Simulation summary

Compound, Symmetry, System, Functional, Mean NN distance [Å], Slab thickness d between the centres of the outermost atoms [Å], Minimum nearest-neighbour distance [Å]
Hf6C5, C2/m, "(110) surface, 9.3 Å film", DFT-PBEsol, 2.169, 8.280, 2.090